SiCl2 adsorbed on Sc/Si-terminated ScSi(010) (axes c < a < b) by rev-vdW-DF2 (remark: this method missed its lab check) → adsorbate binding energy (negative = attractive) -3.24 eV, formation energy referenced to gas-phase HCl, SiH₄ and H₂ -3.43 eV
interstitially incorporated Fe in amorphous SiO₂, q = +2, average of the lowest-energy sites of the cells by r2SCAN (remark: this method missed its lab check; a learned potential made the glass) → nearest-neighbor distance of Fe 1.96 Å
low-density a-InGaZnO₄ (ρ = 5.53 g/cm³), In atom (neighbours O at 2.11, 2.19, 2.21 and 2.38 Å; H at 2.10 Å; nearest metal Ga at 3.03 Å; 1.94 Å from the defect) with the most spin in its sphere at an O vacancy holding one H (charge 0; as H on metal; the missing O was bonded to 2 In and 1 Ga; nearest metals In at 1.9 Å, Ga at 2.0 Å, In at 2.2 Å, Zn at 3.9 Å and Zn at 3.9 Å) by LAK on r²SCAN geometries (remark: a learned potential made the glass; this form is never the stable one in HSE06) → s contribution to the local spin moment in the PAW sphere 0.082 electrons, spin-up minus spin-down p occupancy of the atom's PAW sphere 0.057 electrons, local d spin magnetization in the PAW sphere 0.006 electrons
Cu [Fm-3m], pair of substitutional tantalum (replacing copper) and interstitial nitrogen atoms, 1.90 Å pair in a 108-site cell, 4 host atoms common to both first shells, N–Cu coordination number 5 by r2SCAN → d_min(N-Cu) 1.92 Å
reaction GeH₂(SiH₃)(g) + e⁻ → GeH(SiH₃)⁻(g) + H(g) by r²SCAN-D4//ωB97X-D3(BJ) (remark: not checked against measurements) → 0 K thermochemical threshold energy 0.92 eV
free-standing ZrO₂ slab (parent phase: monoclinic P21/c, orientation: (010), cation layers: 6), each face with 2 O exchanged for NH per 27 Å² by r²SCAN+rVV10 (remark: not checked against measurements) → cation interlayer relaxation Δd_1,2 vs. bulk (counted from the surface inward, top and bottom averaged) -12.5 %, cation interlayer relaxation Δd_2,3 vs. bulk (counted from the surface inward, top and bottom averaged) 1.5 %, cation interlayer relaxation Δd_3,4 vs. bulk (counted from the surface inward, top and bottom averaged) -0.5 %
gaseous MoCl3(NEt2)⁺, cation of: trichloro(diethylamido)molybdenum by ωB97M-V//ωB97X-D3(BJ) → spin multiplicity of the lowest electronic state 2
amorphous gallium zinc oxide with an atomic Ga:Zn ratio of 5:1, Ga atom (bonded to 4 O at 1.83 to 1.90 Å), pristine, quenched model 1 by r2SCAN (remark: such values missed their lab check; a learned potential made the glass) → nuclear quadrupole coupling constant C_Q of ⁷¹Ga 17.4 MHz, electric-field-gradient (EFG) asymmetry η 0.60